Simulation summary

Compound; Case; Functional; Shortest Mg-Cu distance from the solute [Å]; Shortest Mg-Al distance from the solute [Å]; Voronoi volume of the Mg solute [Å³]
Mg substituting for Cu at the (112)[1-10] symmetric tilt grain boundary in θ-CuAl2; most stable site, one solute atom per 0.83 nm²; r²SCAN; 2.49; 2.62; 15.8